Computed values

BeSnSb₂, film with its surfaces parallel to the (110) planes, around 11 Å in thickness, indices relative to the ordered structure's axes, outermost Sb exchanged for As / DFT (PBEsol) / nearest-neighbor distance averaged over all atoms 2.437 Å / thickness between the outermost atoms 8.608 Å / nearest-neighbor distance between a substituted site and the rest of the film 2.258 Å
SnSi8C (space group R3m), (11-20) surface, 5.6 Å film / DFT (PBEsol) / nearest-neighbor distance averaged over all atoms 2.218 Å / film thickness t from the outermost nuclear positions 4.800 Å / shortest interatomic distance d_min 1.594 Å
CaZr4Zn5 (space group P4/mmm), (110) surface, 4.7 Å film / r2SCAN meta-GGA / nearest-neighbor distance averaged over all atoms 2.798 Å / film thickness t from the outermost nuclear positions 2.934 Å / shortest interatomic distance d_min 2.703 Å
RuRh4 (space group R-3m), (10-11) surface, 6.9 Å film / r2SCAN meta-GGA / nearest-neighbor distance averaged over all atoms 2.591 Å / film thickness t from the outermost nuclear positions 6.191 Å / shortest interatomic distance d_min 2.580 Å
Ti4TaAl5 (space group P2/m), (110) surface, 5.2 Å film / r2SCAN meta-GGA / nearest-neighbor distance averaged over all atoms 2.707 Å / film thickness t from the outermost nuclear positions 4.472 Å / shortest interatomic distance d_min 2.658 Å
CaY₄Pt₅(101) (space group P4/mmm), d_slab = 6.8 Å / r2SCAN meta-GGA / nearest-neighbor distance averaged over all atoms 2.786 Å / film thickness t from the outermost nuclear positions 5.466 Å / shortest interatomic distance d_min 2.713 Å
ScPt₂Zn(100) (space group I4̄m2), d_slab = 7.6 Å / r2SCAN meta-GGA / nearest-neighbor distance averaged over all atoms 2.663 Å / film thickness t from the outermost nuclear positions 5.819 Å / shortest interatomic distance d_min 2.635 Å
ScHfP₂(101̄0) (space group R3̄m), d_slab = 4.2 Å / r2SCAN meta-GGA / nearest-neighbor distance averaged over all atoms 2.570 Å / film thickness t from the outermost nuclear positions 3.096 Å / shortest interatomic distance d_min 2.529 Å